Calculated properties

| Formula | Symmetry | Method | Magnetization M [μB/atom] |
|---|---|---|---|
| Zr3Pb2C2 | P-3m1 | r²SCAN | 0.00 |